DFT results

- Ti2CoNiSi2 in Pmn21, neutral silicon vacancy (next to 1 Co, 3 Ni and 5 Ti), 24-atom cell: DFT-PBEsol (remark: doubtful: the average over energy may be far from the value at the Fermi level itself, and can even change the other way) density of states within about 0.4 eV of the Fermi energy 0.817 states/eV per atom
- Nb2SSe3 in P-6m2: optB88-vdW (remark: doubtful) density of states within about 0.4 eV of the Fermi energy 0.724 states/eV per atom
- ZrW2 in Fd-3m, neutral zirconium vacancy, 24-atom cell: DFT-PBEsol density of states within about 0.4 eV of the Fermi energy 0.749 states/eV per atom
- Zr2Pt3S3Se7 in P3m1, substitutional arsenic impurity at the selenium site (site 7 of 7), 14.3% As: vdW-DF density of states within about 0.4 eV of the Fermi energy 0.230 states/eV per atom